First-principles data

r2SCAN+rVV10 predicts that the Ag2HgGeSe2Te2(110) surface (Fmm2, #42) (15.3 Å thick film) has a calculated band gap Eg of 0.8 eV.